First-principles data

[PBE] CoNi2Si6 [P-3m1], Cu substituting for Ni, dopant: Cu, 25%: mean density of states in a window of roughly ±0.4 eV centred on E_F = 0.245 states/eV per atom
[LDA (VWN)] Sn6C5Ge [P3m1], N substituting for C (site 2 of 5), 20% N (remark: doubtful: the average over energy may be far from the value at the Fermi level itself, and can even change the other way): mean density of states in a window of roughly ±0.4 eV centred on E_F = 0.288 states/eV per atom
[LDA] ZrCo6Si2Ge4 [P-6m2] (remark: doubtful: the average over energy may be far from the value at the Fermi level itself, and can even change the other way): mean density of states in a window of roughly ±0.4 eV centred on E_F = 0.648 states/eV per atom
[LDA] SiPb [P63mc], In substituting for Pb, 1/18 substitution: mean density of states in a window of roughly ±0.4 eV centred on E_F = 0.113 states/eV per atom